## SiO2/Si (111) stack, abrupt model
r²SCAN with HSE06 band edges results
remark: the glass was annealed by switching bonds; doubtful; this method missed its lab check
photoemission threshold: 3.76 eV